Computed values

PbIn2Ca (P4/mmm) by PET-MAD-S 1.6 (machine-learned potential) (remark: without LO-TO splitting) -> highest zone-center phonon 174 cm⁻¹
Ba5Sb2OS (P4/mmm) by MACE-MPA-0 (machine-learned potential) (remark: without LO-TO splitting) -> highest zone-center phonon 243 cm⁻¹
C4F6 (R-3m), +2% (0001) biaxial strain by rVV10 (remark: without LO-TO splitting) -> highest zone-center phonon 2316 cm⁻¹
NpS (neptunium monosulfide) (Pm-3m) by r²SCAN (remark: doubtful; without LO-TO splitting) -> highest zone-center phonon 169 cm⁻¹